DFT results

Crystal; Symmetry; System; Theory; Result
ZnIn6Sn2; C2/m; 119Sn Mössbauer spectrum; DFT-r2SCAN; "chemical isomer shift of tin relative to SnO2 or CaSnO3 2.68 mm/s; Sn quadrupole splitting 0.47 mm/s; principal EFG component Vzz at the Sn site -5.40 ×10²¹ V/m²; ηQ(Sn) 0.52"
AcMnAsO6; P312; -; r2SCAN+U; "formation energy relative to the convex hull 41 meV atom⁻¹; density 6.52 g/cm³; heat of formation with spin-orbit effects included -2.400 eV atom⁻¹"
HfCo3Ga2; Cmmm; -; DFT-r2SCAN; ΔHf -0.3 eV atom⁻¹
Sr2LaYSe4; P2/m; -; r2SCAN+rVV10; "average Bader charge of Sr 1.42 e; average Bader charge of La 1.60 e; average Bader charge of Y 1.79 e; average Bader charge of Se -1.55 e"